hydrogen-terminated 4H-SiC(0001) with one Si-H bond per top-layer Si atom, etch step (*C)2SiH2 + H(g) → (*C)SiH3 + *C• (H• breaking the Si-C back bond, from the Si side; once the site has reacted with 1 H2), 0.98 nm² surface cell / RPBE//r²SCAN+rVV10 (remark: r2SCAN+rVV10 missed its lab check on barriers; a lower path may exist; on the hexagonally stacked one of this polytype's two terraces; semilocal DFT tends to lower or remove radicals' barriers) / activation barrier (from the adsorbed state) 0.16 eV / transition-state energy (relative to the separated reactants) 0.24 eV / overall barrier (largest rise from any state to a later one) 0.24 eV
otherwise H-covered Si(001)-2×1, reaction SiHCl3(g) → SiCl3* + H* (dissociative adsorption) at the two atoms of one dimer (bare Si and bare Si), 2.36 nm² cell / RPBE//r²SCAN+rVV10 (remark: r2SCAN+rVV10 missed its lab check on barriers) / activation barrier (from the adsorbed state) 0.53 eV / transition-state energy (relative to the separated reactants) 0.68 eV / reverse barrier 2.26 eV / overall barrier (largest rise from any state to a later one) 0.68 eV
α-cristobalite SiO2(101) with 4.9 single silanols per nm², etch step (*O)3GeF + HF(g) → (*O)2GeF2 + *OH (HF breaking the Ge-O back bond; Ge in place of the reacting Si atom), 1.63 nm² cell / HSE06-D3(BJ)//r²SCAN+rVV10 with a ωB97M-V cluster correction (remark: r2SCAN+rVV10 missed its lab check on barriers; a lower path may exist) / activation barrier (from the adsorbed state) 1.47 eV / transition-state energy (relative to the separated reactants) 0.85 eV / reverse barrier 1.04 eV
OH-terminated amorphous HfO2 (6.7 OH nm⁻²), reaction O-H* + WCl5 → O-WCl4* + HCl, 1.19 nm² supercell / r²SCAN+rVV10 (remark: this method missed its lab check on barriers; a higher saddle may lie on the way; includes a rearrangement of the surface; one patch of a glass that a learned potential made; other bonds change too; the saddle may be that of another motion) / activation barrier (from the adsorbed state) 1.00 eV
hydroxylated α-Al2O3(1-102), with 4.1 terminal OH and 4.1 bridging OH per nm², reaction O-H* + SiMe3(NMe2) → O-SiMe3* + HNMe2 (first ligand exchange), 1.22 nm² cell / ωB97M-V//r²SCAN+rVV10 (remark: r2SCAN+rVV10 missed its lab check on barriers; other bonds change too; the saddle may be that of another motion) / activation barrier (from the adsorbed state) 0.13 eV / transition-state energy (relative to the separated reactants) -0.69 eV / reverse barrier (from the adsorbed products) 0.96 eV / overall barrier (largest rise from any state to a later one, desorption included) 0.60 eV
a-Si3N4 slab terminated by NH2 (4.3 nm⁻²) and NH (4.3 nm⁻²), reaction Hf(NEtMe)4 → HfC12H32N4* (in which the surface's N-Si bond parts; Hf(NEtMe)4 = tetrakis(ethylmethylamido)hafnium), 2.33 nm² supercell / optB88-vdW//r²SCAN+rVV10 (remark: r2SCAN+rVV10 missed its lab check on barriers; its edge-sharing tetrahedra may be unusually reactive; one patch of a glass that a learned potential made; other bonds change too; the slab has a lower form) / activation barrier (from the adsorbed state) 1.39 eV / transition-state energy (relative to the separated reactants) 0.03 eV
OH-terminated amorphous TiO2 (4.1 OH nm⁻²), reaction Hf(NMe2)4 → Hf(NMe2)3* + NMe2* (Hf(NMe2)4 = tetrakis(dimethylamido)hafnium), 1.46 nm² supercell / optB88-vdW//r²SCAN+rVV10 (remark: r2SCAN+rVV10 missed its lab check on barriers; one patch of a glass that a learned potential made) / activation barrier (from the adsorbed state) 0.83 eV / transition-state energy (relative to the separated reactants) -1.53 eV
otherwise H-passivated Ge(001)-(2×1) surface with the first atom dimerized with a single Sb atom, reaction Cl* + H* → HCl(g) (recombinative desorption) at neighbouring atoms of two dimers in one row (Ge-Cl and Ge-H), no H on Sb, 2.56 nm² surface cell / RPBE//r²SCAN+rVV10 (remark: r2SCAN+rVV10 missed its lab check on barriers; no saddle was found) / activation barrier 1.60 eV